Calculated properties

| crystal | system | theory | remark | result |
|---|---|---|---|---|
| Si(111) capped by a monolayer of H, one on each topmost Si | etch step (*Si)SiF3 + HF(g) + H2O(g) → *SiH + H2O(g) + SiF4(g) (HF breaking the last Si-Si back bond, with H2O as the proton's relay; once the site has reacted with 2 HF), 1.15 nm² supercell | r2SCAN+rVV10 | the product probably lies well above its usual form | ZPE correction to the reaction energy (separated reactants → separated products) 0.03 eV |
| Ge(110) surface covered with adsorbed hydrogen | reaction SiHSiH3(g) + H* → SiH2(SiH3)* (insertion in a surface bond) at a surface Ge atom, 1.36 nm² supercell | r2SCAN+rVV10 | a structure isn't fully relaxed | zero-point vibrational energy (ZPVE) correction to the reaction energy of the product relative to the separated reactants 0.13 eV |
| otherwise hydrogen-terminated Si(110) surface | reaction Ge2H6(g) → GeH3* + GeH3* (dissociative adsorption) at two bonded surface atoms (bare Ge and bare Ge), 1.25 nm² supercell | r2SCAN+rVV10 | other bonds change too; the product isn't quite the equation's | zero-point vibrational energy (ZPVE) correction to the reaction energy of the product relative to the separated reactants -0.02 eV |
| (001)-oriented tetragonal SrTiO<sub>3</sub> with a clean SrO-terminated surface | etch step HF(g) → F (on 2 Sr) + H (on 1 O) (HF splitting its H-F bond, starting over Sr and O), 1.21 nm² supercell | r2SCAN+rVV10 | - | zero-point vibrational energy correction to the reaction energy, separated reactants to product 0.11 eV |
| vitreous Si<sub>3</sub>N<sub>4</sub> | reaction Si-N + H2S → Si-SH + H-N of one molecule with one Si-N bond, one bond chosen for a low-lying TS, d(Si–N) = 1.78 Å, ∠Si–N–Si = 116° and 125° from this bond, 4 N on the attacked Si, 3 Si on the leaving N | r2SCAN+rVV10 | a learned potential made the glass; other bonds change too; the molecule splits at another bond first; the attacked bond doesn't fully break | zero-point vibrational energy correction to the reaction energy (isolated molecule and bare glass as reactants) 0.22 eV |